Calculated properties

O vacancy near the interface of monoclinic HfO₂ with its (001) face on amorphous SiO₂, d = 1.5 Å from interface 1 into m-HfO₂; HSE (remark: one site in one model; one charge is only metastable; this method missed its lab check); transition level above valence band of monoclinic HfO2 (-1/-2) 5.89 eV